Formula  Symmetry  System  Functional  Remark  Result
ordered Cd₀.₂₅Hg₀.₃₇₅Zn₀.₃₇₅Te  No. 156  -  PBEsol  without LO-TO splitting  highest zone-center phonon frequency 185 cm-1
L12 PtNi3  Pm-3m  +0.5% biaxial strain in the (001) plane  WC  -  density of states within about 0.2 eV of the Fermi level 1.637 states/eV per atom; mean Fermi velocity 2.539 10⁵ m/s; spin polarisation near the Fermi level -63.05 %; largest spin moment on one atom 0.720 μB
K₂CuBr  No. 63  -  LDA  -  formation energy -0.8 eV/atom
K2MgGeSe4  I-42m  +3.6% biaxial strain in the (110) plane, other dimensions held  LDA  -  energy relative to the unstrained cell 14.12 meV/atom; mean in-plane stress, positive in tension 2.289 GPa